Calculated properties

formula	space group	theory	⟨d⟩ from the Hf site to its 14 NNs [Å]
Ge2HfNiSi2	C2, no. 5	PBEsol	2.893